Simulation summary

formula, symmetry, case, theory, remark, result
"t-BaTiO3, 180° domain wall, (100) wall plane", -, under -1% biaxial strain in the plane normal to the polar axis, r2SCAN+rVV10, not checked against measurements, "theoretical electronic band gap (of a single domain, on the supercell's k-mesh) 2.29 eV; theoretical electronic band gap (with the walls, on the supercell's k-mesh) 2.28 eV; valence band maximum relative to that of a single domain 0.00 eV; conduction band minimum relative to that of a single domain -0.01 eV"
"AlN, layered hexagonal, buckling suppressed by constraint, Sc dopant on 16.7% of cation sites", -, "0 GPa, Al40Sc8N48 quasirandom supercell, single configuration", HSE06 on r2SCAN+rVV10 geometries, this method missed its lab check, theoretical electronic band gap (counting any defect levels) 3.46 eV
Sn-alloyed CaTiO3 perovskite with 6 Sn on the Ti sublattice per 8 formula units, -, "single SQS, zero stress, space group P21", r2SCAN+rVV10, not checked against measurements, theoretical electronic band gap 3.69 eV
polar o-ZrO2 co-doped on the cation sublattice with La (6.25%) and Nb (6.25%), -, "(001) film, 0% epitaxial strain, one Zr28La2Nb2O64 SQS supercell", DFT (LDA), not checked against measurements, theoretical electronic band gap (counting any defect levels) 3.12 eV
Ti2Ba3O7, Fmm2, -, DD-PBE0 on r2SCAN+rVV10 geometries, -, theoretical electronic band gap 3.91 eV
"ZrO2:Si (polar orthorhombic, Pca2_1) with Si on 6.25% of cation sites and 1.56% of O sites vacant, the vacancies uncompensated", -, "0 GPa, Zr30Si2O63 quasirandom supercell, single configuration", r2SCAN+rVV10, not checked against measurements, theoretical electronic band gap (counting any defect levels) 1.41 eV
"monoclinic (P21/c) Hf0.5Zr0.5O2 with La on 6.25% of the cation sites, Ga on 6.25% of the cation sites and compensating vacancies on 3.12% of the O sites", -, "stress-free, one quasi-random Hf14Zr14La2Ga2O62 cell", DFT-HSE06, not checked against measurements, theoretical electronic band gap (counting any defect levels) 5.55 eV
layered hexagonal (held flat) AlN with B on 12.5% of the cation sites, -, "stress-free, one quasi-random Al42B6N48 cell", HSE06 on r2SCAN+rVV10 geometries, this method missed its lab check, theoretical electronic band gap (counting any defect levels) 4.44 eV
Sc-substituted wurtzite GaN (16.7% cation-site substitution), -, "0 GPa, Ga40Sc8N48 quasirandom supercell, single configuration", HSE06 on r2SCAN+rVV10 geometries, this method missed its lab check, theoretical electronic band gap (counting any defect levels) 3.56 eV
zinc blende GaN with Zn on 16.7% of the cation sites and Ta on 8.33% of the cation sites, -, "stress-free, one quasi-random Ga36Zn8Ta4N48 cell", HSE06 on r2SCAN+rVV10 geometries, this method missed its lab check, theoretical electronic band gap (counting any defect levels) 1.85 eV
"Ba-doped m-HfO2 (P21/c), 6.25 cat% Ba, with 3.12% compensating O vacancies", -, "0 GPa, Hf30Ba2O62 quasirandom supercell, single configuration", HSE06 on r2SCAN+rVV10 geometries, not checked against measurements, theoretical electronic band gap (counting any defect levels) 5.18 eV
rutile TiO2 with 1 Ti replaced by Y and 1 O by Cl in a supercell of 8 formula units, -, "stress-free Cm structure, most stable atomic arrangement found", DD-PBE0 on r2SCAN+rVV10 geometries, not checked against measurements; its symmetry isn't settled, theoretical electronic band gap 3.66 eV